Computed values

1. adsorbate-free Ge(001)-(2×1), reaction GeH3Cl(g) → GeH3* + Cl* (dissociative adsorption; the two halves go to facing atoms of two dimer rows) at whichever two nearby dimer atoms give the lowest path (bare Ge and bare Ge), in-plane supercell area 2.56 nm²: r²SCAN+rVV10 (remark: not checked against measurements) precursor-state adsorption energy before reaction (negative = bound) -0.56 eV, E_rxn (product vs. separated reactants) -1.57 eV, energy of the product at the best site found, relative to the separated reactants -1.90 eV
2. OH-terminated α-cristobalite SiO2(101), 4.9 single SiOH/nm², reaction O-InMe(dmp)* + O3 → O-In(dmp)(OOOMe)* (oxidant's insertion; following O-H* + InMe2(dmp) → O-InMe(dmp)* + CH4; the grafted In is bonded to one O of the surface; dmp = 3-dimethylaminopropyl), in-plane supercell area 1.63 nm²: HSE06-D3(BJ)//r²SCAN+rVV10 (remark: not checked against measurements; an electron probably moves on adsorption; the surface has already gained unpaired spins) precursor-state adsorption energy before reaction (negative = bound) -0.40 eV
3. H-covered Si(111), reaction GeH3(g) + H* → GeH4(g) (abstraction by a radical) at a surface Si atom, in-plane supercell area 1.15 nm²: HSE06-D3(BJ)//r²SCAN+rVV10 with a CCSD(T) cluster correction (remark: not checked against measurements) precursor-state adsorption energy before reaction (negative = bound) -0.26 eV, net reaction energy including product desorption, from separated reactants to separated products -0.27 eV, energy of the adsorbed products relative to the separated reactants, before desorption -0.47 eV, energy required to desorb the gaseous product 0.20 eV
4. β-Si3N4(0001) terminated with 6.0 NH2 and 6.0 NH groups per nm², reaction N-H* + SiBr4 → N-SiBr3* + HBr (first ligand exchange), A_cell = 1.50 nm²: HSE06-D3(BJ)//r²SCAN+rVV10 with a ωB97M-V cluster correction (remark: not checked against measurements) energy of adsorption of the unreacted species (exothermic taken as negative) -0.56 eV, reaction energy after byproduct desorption, relative to the separated reactants -0.55 eV, reaction energy ΔEr before product desorption, referenced to the separated reactants -0.50 eV